Calculated properties

[DFT (r2SCAN)] am-Ga2O3, Ga atom (bonded to 5 O; 3.65 Å from the defect) at an O vacancy (charge +2; the missing O was bonded to 3 Ga; nearest metals Ga at 1.4 Å, Ga at 2.0 Å, Ga at 2.3 Å, Ga at 2.7 Å and Ga at 3.3 Å) (remark: not checked against measurements; a learned potential made the glass; without the cell's charged background, about 0.2 eV higher per unit of positive charge; with the core hole its sign may differ): initial-state Ga 1s binding-energy shift (relative to its element's mean in the defect-free film) = -0.07 eV, initial-state Ga 1s binding-energy shift (relative to the same atom without the defect) = -0.07 eV
[DFT (r2SCAN)] non-crystalline Ga-Zn oxide of metal composition Ga:Zn = 2:1, Ga atom (bonded to 4 O; 3.92 Å from the defect) at interstitial H (charge +1; as a hydroxyl; nearest metals Ga at 2.3 Å, Ga at 2.4 Å, Ga at 2.6 Å, Ga at 3.3 Å and Ga at 3.3 Å) (remark: not checked against measurements; a learned potential made the glass; without the cell's charged background, about 0.2 eV higher per unit of positive charge; with the core hole its sign may differ): initial-state Ga 1s binding-energy shift (relative to its element's mean in the defect-free film) = -0.09 eV, initial-state Ga 1s binding-energy shift (relative to the same atom without the defect) = -0.01 eV
[DFT (r2SCAN)] In-Ga-Zn oxide (amorphous, 2:3:1 metal atomic ratio), Ga atom (bonded to 4 O; 3.72 Å from the defect) at interstitial H (charge -1; as a hydroxyl; nearest metals Ga at 2.3 Å, Ga at 2.3 Å, Ga at 2.7 Å, In at 2.8 Å and In at 2.9 Å) (remark: not checked against measurements; a learned potential made the glass; metals trap two of the electrons, and in HSE06 such forms are almost never as stable as charge +1; without the cell's charged background, about 0.2 eV higher per unit of positive charge; with the core hole its sign may differ): initial-state Ga 1s binding-energy shift (relative to its element's mean in the defect-free film) = 0.41 eV, initial-state Ga 1s binding-energy shift (relative to the same atom without the defect) = 0.10 eV
[DFT (r2SCAN)] non-crystalline In-Ga oxide of metal composition In:Ga = 1:2, Ga atom (neighbours O at 1.83, 1.96, 2.05 and 2.07 Å; H at 1.68 Å; nearest metal Ga at 2.94 Å; 1.68 Å from the defect) at an O vacancy holding two H (charge 0; as two H on metals; the missing O was bonded to 1 In and 2 Ga; nearest metals Ga at 2.0 Å, Ga at 2.2 Å, In at 2.3 Å, Ga at 2.8 Å and Ga at 3.5 Å) (remark: not checked against measurements; a learned potential made the glass; with the core hole its sign may differ): initial-state Ga 1s binding-energy shift (relative to its element's mean in the defect-free film) = 0.12 eV, initial-state Ga 1s binding-energy shift (relative to the same atom without the defect) = 0.10 eV
[DFT (r2SCAN)] amorphous In-Ga-Zn oxide (In:Ga:Zn = 1:4:1), Ga atom (bonded to 5 O; 3.44 Å from the defect) at an O vacancy holding one H (charge +1; as H on metal; the missing O was bonded to 1 In and 2 Ga; nearest metals Ga at 2.1 Å, In at 2.5 Å, Ga at 2.6 Å, Ga at 3.2 Å and Ga at 3.4 Å) (remark: not checked against measurements; a learned potential made the glass; without the cell's charged background, about 0.2 eV higher per unit of positive charge; with the core hole its sign may differ): initial-state Ga 1s binding-energy shift (relative to its element's mean in the defect-free film) = -0.25 eV, initial-state Ga 1s binding-energy shift (relative to the same atom without the defect) = 0.10 eV
[DFT (r2SCAN)] non-crystalline In-Ga oxide of metal composition In:Ga = 1:5, Ga atom (bonded to 4 O; 3.95 Å from the defect) at an O vacancy (charge 0; the missing O was bonded to 1 In and 2 Ga; nearest metals In at 1.8 Å, Ga at 1.8 Å, Ga at 3.0 Å, Ga at 3.1 Å and Ga at 3.5 Å) (remark: not checked against measurements; a learned potential made the glass; with the core hole its sign may differ): initial-state Ga 1s binding-energy shift (relative to its element's mean in the defect-free film) = 0.29 eV, initial-state Ga 1s binding-energy shift (relative to the same atom without the defect) = -0.19 eV
[DFT (r2SCAN)] non-crystalline Ga-Zn oxide of metal composition Ga:Zn = 5:1, Ga atom (bonded to 5 O; 3.39 Å from the defect) at an O vacancy with two H 2.7 and 4.2 Å away (charge +2; as one H on metal and a hydroxyl; the missing O was bonded to 3 Ga; the metals nearest to the vacant site are Ga at 2.0 Å, Ga at 2.1 Å, Ga at 2.4 Å, Ga at 2.8 Å and Ga at 3.4 Å) (remark: not checked against measurements; a learned potential made the glass; without the cell's charged background, about 0.2 eV higher per unit of positive charge; with the core hole its sign may differ): initial-state Ga 1s binding-energy shift (relative to its element's mean in the defect-free film) = -0.37 eV, initial-state Ga 1s binding-energy shift (relative to the same atom without the defect) = -0.14 eV
[DFT (r2SCAN)] amorphous Ga-Zn oxide (Ga:Zn = 1:1), Ga atom (bonded to 5 O; to 4 O without the defect; 3.74 Å from the defect) at an O vacancy (charge +2; the missing O was bonded to 2 Ga and 1 Zn; nearest metals Zn at 2.0 Å, Ga at 2.2 Å, Ga at 2.9 Å, Zn at 3.3 Å and Ga at 3.5 Å) (remark: not checked against measurements; a learned potential made the glass; without the cell's charged background, about 0.2 eV higher per unit of positive charge; with the core hole its sign may differ): initial-state Ga 1s binding-energy shift (relative to its element's mean in the defect-free film) = -0.21 eV, initial-state Ga 1s binding-energy shift (relative to the same atom without the defect) = -0.13 eV
[DFT (r2SCAN)] amorphous InGaZnO4 quenched at 3 K/ps, Ga atom (bonded to 6 O; 3.77 Å from the defect) at interstitial H (charge -1; as H on metal; nearest metals In at 1.8 Å, Zn at 2.5 Å, Ga at 2.9 Å, In at 3.1 Å and Ga at 3.1 Å) (remark: not checked against measurements; a learned potential made the glass; usually not the lowest form at this charge; includes a lasting rearrangement of the glass; without the cell's charged background, about 0.2 eV higher per unit of positive charge; with the core hole its sign may differ): initial-state Ga 1s binding-energy shift (relative to its element's mean in the defect-free film) = -0.18 eV, initial-state Ga 1s binding-energy shift (relative to the same atom without the defect) = -0.23 eV
[DFT (r2SCAN)] In-Ga-Zn oxide (amorphous, 2:1:2 metal atomic ratio), Ga atom (with a share of the trapped electrons; neighbours O at 1.88, 1.89 and 1.95 Å; nearest metal Zn at 2.46 Å; 1.91 Å from the defect) at an O vacancy (charge 0; the missing O was bonded to 1 Ga and 3 Zn; nearest metals Zn at 1.2 Å, Ga at 1.9 Å, Zn at 2.3 Å, Zn at 2.6 Å and Zn at 3.6 Å) (remark: not checked against measurements; a learned potential made the glass; with the core hole its sign may differ): initial-state Ga 1s binding-energy shift (relative to its element's mean in the defect-free film) = -0.11 eV, initial-state Ga 1s binding-energy shift (relative to the same atom without the defect) = 0.01 eV
[DFT (r2SCAN)] amorphous In-Ga-Zn oxide (In:Ga:Zn = 1:2:1), Ga atom (neighbours O at 1.89, 1.95, 1.99 and 2.00 Å; H at 1.61 Å; nearest metal Zn at 3.04 Å; 1.61 Å from the defect) at interstitial H (charge -1; as H on metal; nearest metals Ga at 1.6 Å, Ga at 2.7 Å, Zn at 2.7 Å, Zn at 3.0 Å and Zn at 3.3 Å) (remark: not checked against measurements; a learned potential made the glass; usually not the lowest form at this charge; without the cell's charged background, about 0.2 eV higher per unit of positive charge; with the core hole its sign may differ): initial-state Ga 1s binding-energy shift (relative to its element's mean in the defect-free film) = -0.54 eV, initial-state Ga 1s binding-energy shift (relative to the same atom without the defect) = -0.64 eV